* bare Mo(110) versus amorphous Si3N4 with 4.3 NH2 and 4.3 NH per nm², initial uptake of MoOF4 after the inhibitor acetylacetone (enol) (100 Pa; a layer with a one-molecule gap in each cell wherever it stays), precursor at 10 Pa: transition-state theory on optB88-vdW//r2SCAN+rVV10 (no better than guessing on published processes) (remark: r2SCAN+rVV10 missed its lab check on sticking probabilities; first steps on ideal surfaces, not a film's selectivity; one patch of a glass that a learned potential made; the slab has a lower form; this approach missed its lab check on selectivity; uptake on Mo(110) may be too high) log10 of the ratio of the uptake rate on Mo(110) to that on Si3N4 at 250 °C 9.7, log10 of the ratio of the uptake rate on Mo(110) to that on Si3N4 at 400 °C 8.5